First-principles data

With r2SCAN, we obtain for RhNaSi (#129) a B<sub>0</sub> of 58 GPa.

With r2SCAN, we obtain for Ni4ZnGa3 (Im-3m) a B<sub>0</sub> of 176 GPa.

Calculations on HgNa<sub>2</sub>SiS<sub>4</sub> (#82) with r2SCAN yield a B<sub>0</sub> of 36 GPa.

With LDA, we obtain for NbLa<sub>7</sub> (#225) a B<sub>0</sub> of 40 GPa.

Calculations on ZnTiB<sub>2</sub>O<sub>6</sub> (#148) with r2SCAN yield a B<sub>0</sub> of 175 GPa.

Calculations on Al<sub>7</sub>Pd<sub>16</sub>Ca<sub>6</sub> (#225) with r2SCAN yield a B<sub>0</sub> of 109 GPa.

With r2SCAN, we obtain for Pd<sub>6</sub>Ca<sub>2</sub>Si (#166) a B<sub>0</sub> of 118 GPa.

With r2SCAN, we obtain for SnHf<sub>3</sub>O<sub>8</sub> (#3) a B<sub>0</sub> of 191 GPa.

With r²SCAN+rVV10, we obtain for rock-salt scandium antimonide (#225) a B<sub>0</sub> of 73 GPa. Experiment gives ScSb (Fm-3m) a bulk modulus of 58 GPa.

With r2SCAN, we obtain for VTa<sub>2</sub>N<sub>5</sub> (#63) a B<sub>0</sub> of 219 GPa.

Calculations on Bi<sub>25</sub>RhMg<sub>24</sub>Li<sub>2</sub>Na<sub>26</sub> (#3) with r²SCAN+rVV10 yield a B<sub>0</sub> of 27 GPa.

Calculations on Zn<sub>2</sub>Co<sub>2</sub>La<sub>4</sub>NaB<sub>2</sub> (#139) with r²SCAN+rVV10 yield a B<sub>0</sub> of 39 GPa.